- Rh_6 cluster on the clean α-Al2O3(0001) surface, no chemical reaction with the support: rev-vdW-DF2 (remark: the same calculation in r2SCAN+rVV10 missed its lab check; the flat form isn't level) energy of the heaped or upright form less the flat-lying form 0.20 eV
- W_2 on TiN(111) whose next N layer is fully replaced by NH, no chemical reaction with the support: RPBE (remark: the same calculation in r2SCAN+rVV10 missed its lab check; rests on an intact structure that is metastable against reacting with the surface; an idealized termination) energy of the heaped or upright form less the flat-lying form 0.84 eV
- Rh4/MoS2 monolayer, freestanding, with 1 in 16 top S atoms vacant, no chemical reaction with the support: r²SCAN+rVV10 (remark: this method missed its lab check; rests on an intact structure that is metastable against reacting with the surface) energy of the heaped or upright form less the flat-lying form 0.15 eV
- a 5-atom Sn cluster on bare Si(100), with buckled dimers (p(2×2)), unreacted with the surface: DFT-PBEsol (remark: the same calculation in r2SCAN+rVV10 missed its lab check; the flat form isn't level) energy of the heaped or upright form less the flat-lying form 1.28 eV